DFT results

Formula, Symmetry, Functional, Maximum local moment m_max [μB], μ_0M [T], abs((N_↑ − N_↓)/(N_↑ + N_↓)) at E_F [%], Energetic preference for ferromagnetism over the lowest-lying alternative ordering [meV per magnetic atom]
MnPdGa, "P6₃/mmc, no. 194", r2SCAN meta-GGA, 4.02, 1.06, 0.00, 21